DFT results

Within DFT-PBEsol, Hg substituting for Al in Ca3Al3Si2NbO14 in P321 (1 in 6) is found to have a calculated widest gap in the density of states around E_F of 2.799 eV and a calculated highest occupied to lowest unoccupied eigenvalue gap of 0.268 eV.
Li substituting for Sn in Sn2Zr3Se8 in C2/m (1 in 4) was studied in SCAN+rVV10 (remark: doubtful: a missing or small moment may come from starting with too little spin, or none), where its calculated widest gap in the density of states around E_F equals 0.668 eV and its calculated highest occupied to lowest unoccupied eigenvalue gap equals 0.000 eV.
In substituting for Sn (site 1 of 2) in MgGeSn2O6 in R3 (1 in 8) was studied in hybrid DFT (HSE06), where its calculated widest gap in the density of states around E_F equals 2.302 eV, its calculated highest occupied to lowest unoccupied eigenvalue gap equals 0.000 eV, its total spin magnetic moment of the cell equals 1 μB and its maximum local spin moment equals 0.108 μB.
chalcopyrite MgGeP2 was studied in hybrid DFT (HSE06), where its calculated widest gap in the density of states around E_F equals 2.098 eV and its calculated highest occupied to lowest unoccupied eigenvalue gap equals 2.098 eV. Measurements on MgGeP2 (sphalerite, F-43m) find a band gap of 2.0 eV.
Within DFT-PBEsol, a Nb substitutional on Ge (NbGe) in LiNbO3-type ZnGeO3 (on 1 of 8 sublattice sites) is found to have a calculated widest gap in the density of states around E_F of 1.827 eV and a calculated highest occupied to lowest unoccupied eigenvalue gap of 0.000 eV.
rock-salt ScN in Fm-3m, No. 225 was studied in r2SCAN50, where its calculated widest gap in the density of states around E_F equals 3.550 eV and its calculated highest occupied to lowest unoccupied eigenvalue gap equals 3.550 eV. In the lab, it shows a band gap of 0.9 eV.
A Cu substitutional on Au (CuAu) in Au4KFrP2 in I-4m2, No. 119 (on 1 of 16 sublattice sites) was studied in DD-RSH-CAM, where its calculated widest gap in the density of states around E_F equals 1.707 eV and its calculated highest occupied to lowest unoccupied eigenvalue gap equals 1.707 eV.
Within GW (G₀W₀@r2SCAN), a Ga substitutional on As (GaAs) (3-fold site) in As2Se3 in C2/m, No. 12 (on 1 of 12 sublattice sites) is found to have a calculated widest gap in the density of states around E_F of 1.070 eV and a calculated highest occupied to lowest unoccupied eigenvalue gap of 1.070 eV. In experiments on undoped As2Se3 (amorphous), the optical gap is 1.73 eV (300 K, bulk glass).
Within r2SCAN+rVV10, a Pd substitutional on Ti (PdTi) in rhombohedral TiBaO3 in R3m, No. 160 (on 1 of 9 sublattice sites) is found to have a calculated widest gap in the density of states around E_F of 1.986 eV and a calculated highest occupied to lowest unoccupied eigenvalue gap of 1.986 eV. As measured, undoped TiBaO3 (tetragonal, P4mm) has a band gap of 3.2 eV (approximate).
A Ti substitutional on Sn (TiSn) in SnSrO3 in Imma, No. 74 (on 1 of 8 sublattice sites) was studied in rMS-RPBEl, where its calculated widest gap in the density of states around E_F equals 2.769 eV and its calculated highest occupied to lowest unoccupied eigenvalue gap equals 2.769 eV. As measured, undoped SnSrO3 (Pnma) has a band gap of 4.0 eV (approximate value).
Within hybrid DFT (HSE06), the neutral Mo vacancy (VMo) (next to 2 S, 2 Se and 2 Te) in Mo4SSe3Te4 in P1, No. 1 (cell size N_atoms = 24) is found to have a calculated widest gap in the density of states around E_F of 0.430 eV and a calculated highest occupied to lowest unoccupied eigenvalue gap of 0.430 eV.
Within DFT-PBEsol, a Cu substitutional on Ag (CuAg) in Ag2S3 in Fdd2, No. 43 (on 1 of 12 sublattice sites) is found to have a calculated widest gap in the density of states around E_F of 1.054 eV and a calculated highest occupied to lowest unoccupied eigenvalue gap of 1.054 eV.